Within rev-vdW-DF2, W-site Ti paired with a neighbouring S vacancy in free-standing ML 2H-WS$_2$ (remark: a lower bound, as the guest's own compounds aren't counted; not checked against measurements) is found to have an E^f[D^0] at the W-rich limit, with hcp Ti as the Ti reservoir of 1.23 eV and an E^f[D^0] at the S-rich limit, with hcp Ti as the Ti reservoir of -0.01 eV.
an in-layer selenium interstitial in freestanding single-layer 2H-WSe$_2$ biaxially stretched by 4% was studied in rev-vdW-DF2 (remark: the same atoms are lower as another defect; not checked against measurements), where its ΔE$_f$ (q = 0, solid Se reference) equals 3.98 eV, its E$_{form}$ of the neutral defect, W-rich equals 4.65 eV and its E$_{form}$ of the neutral defect, Se-rich equals 3.98 eV.
Within r2SCAN+rVV10, free-standing 2H-MoSe$_2$ monolayer with an adsorbed In atom (remark: not checked against measurements) is found to have a ΔE$_f$ (q = 0, solid In reference) of 1.37 eV.
Within r2SCAN+rVV10, N_S adjacent to V_S in the same S plane, free-standing 2H-MoS$_2$ single layer (remark: not checked against measurements) is found to have an E$_f$ (q = 0) relative to N$_2$ gas and α-S of 4.75 eV.
Within rev-vdW-DF2, free-standing h-BN monolayer with an Cu adatom (remark: not checked against measurements) is found to have an E$_f$(q = 0), μ_Cu = μ(fcc Cu) of 3.23 eV.